Calculated properties

According to MS1, substitutional La on the Sc site in Sc2Pd5Al (space group Pbam, #55) (1 in 8) (remark: doubtful: it includes the strain energy of another functional's geometry) has a substitution energy of 1.32 eV.
At the BEEF-vdW level, Sr substituting for Ca (11-fold site) in Ca2AuGe2 (space group C2/m) (1 in 12) shows a density of states N(E) averaged over approximately E_F ± 0.4 eV of 0.313 states/eV per atom.
At the rMS-RPBEl level, a (110)-oriented film of TaMn (about 13 Å thick, with Ru for the outermost Mn) shows a density of states N(E) averaged over approximately E_F ± 0.2 eV of 0.447 states/eV per atom.
At the vdW-DF3-opt2 level, a (100)-oriented film of WPd3 (about 9 Å thick ({0001} on the underlying hexagonal axes)) shows a calculated VBM–CBM gap of 0.00 eV.
At the HSE06 level, the (11-20) facet of TaCo2NiSi5 (space group P3m1, #156) (7.6 Å film) shows a density of states N(E) averaged over approximately E_F ± 0.2 eV of 0.296 states/eV per atom.
According to PET-OMat-S (machine-learned potential), MnPd2Pt2Zn3 (space group Pmmm, #47) has a polycrystalline shear wave velocity of 2.158 km/s and a Debye temperature from elastic constants of 294.5 K.
According to MVS, Ca3Zn8In3 (space group C2/m) has a density of states N(E) averaged over approximately E_F ± 0.4 eV of 0.352 states/eV per atom.
At the PBEsol level, the (010) surface of CoCrP2 (space group P21/m) (9.2 Å film) shows a density of states N(E) averaged over approximately E_F ± 0.2 eV of 0.807 states/eV per atom, an electron spin polarization in an energy window around E_F of 2.61 % and a highest spin magnetic moment among all atomic sites of 1.323 Bohr magnetons.
At the r2SCAN level, the (100) facet of Pd7AlGe2 (space group I4/mmm, #139) (6.0 Å film) shows a density of states N(E) averaged over approximately E_F ± 0.2 eV of 0.385 states/eV per atom.
According to PBEsol, a freestanding sheet of CaOCl has an ionization potential of 7.28 eV.
According to PET-MAD-S 1.6 (machine-learned potential), Pd4AlGaS6 (space group P1) has a polycrystalline shear modulus in the Voigt-Reuss-Hill approximation of 29.39 GPa, an E_VRH of 78.62 GPa, a highest phonon frequency at q = 0 for the cell used in the calculation of 465.9 cm⁻¹, a ΔE_mix vs. Cm Pd2GaS3 and Cm Pd2AlS3 of 0.454 meV atom⁻¹, a Poisson's ratio (Voigt–Reuss–Hill average) of 0.337 and a longitudinal wave speed c_L in a polycrystal of 4.812 km/s.
According to r²SCAN+D3(BJ), Ba4TeSe3S4 (space group Cm) has a crystal density of 4.632 g/cc, a mean nearest-neighbour (NN) spacing of 2.621 Å, a lattice constant a of 8.794 Å, a length of lattice vector b of 8.752 Å, a lattice constant c of 9.959 Å and an angle between the a and c axes of the conventional cell of 102.9 °.
According to SOGGA, the (001) facet of Ir2RhAl8 (space group Immm, #71) (11.4 Å film) (remark: doubtful: it includes the strain energy of another functional's geometry) has a surface energy of 2.00 J m⁻².
At the SevenNet-0 (machine-learned potential) level, BeHg3Te4 (space group P-43m, #215) shows a longitudinal wave speed c_L in a polycrystal of 2.635 km/s, a polycrystalline shear wave velocity of 1.186 km/s and a Debye temperature from elastic constants of 124.7 K.
At the PBEsol level, the (001) facet of RuAsSe (space group P21/c, #14) (14.1 Å film) shows a calculated VBM–CBM gap of 0.00 eV.
According to OFR2, Ni9Hf4Ti5 (space group P31m, #157) has a calculated VBM–CBM gap of 0.00 eV.
According to HISS, Ba3Cu4Sb4 (space group C2/m) has a density of states N(E) averaged over approximately E_F ± 0.4 eV of 0.117 states/eV per atom.
At the LDA level, a neutral C vacancy (site 2 of 2) in Si7C3 (space group I-4m2, #119) (50-atom cell, C-rich) (remark: doubtful: it includes the strain energy of another functional's geometry) shows a ΔE_f of 3.46 eV.
At the PBEsol level, the (101) facet of Hf2Ge (space group I4/mcm, #140) (8.2 Å film) shows a surface energy of 2.20 J m⁻².
At the PBEsol level, the (010) facet of HfGeN2O (space group Cc, #9) (12.3 Å film) shows an ionization potential of 4.88 eV.
According to GAM, Pb3ZnSTe3 (space group Amm2, #38) (remark: doubtful: it relaxed to a cell whose proportions differ from the given one's by over 8%) has a formation enthalpy of -0.30 eV/atom.
According to HISS, a neutral Pt vacancy (site 3 of 4) in Sc2TiPt9 (space group P4/mmm) (24-atom cell) has a density of states N(E) averaged over approximately E_F ± 0.4 eV of 0.412 states/eV per atom.
According to r²SCAN+D3(BJ)+SOC, a sheet of Ti2TeSe6 (space group C2/m) (1 layer) has an ionization potential of 5.52 eV.
According to r2SCAN, the (100) facet of PuOF (space group P4/nmm, #129) (9.8 Å film) has an electron affinity (EA) of 1.78 eV.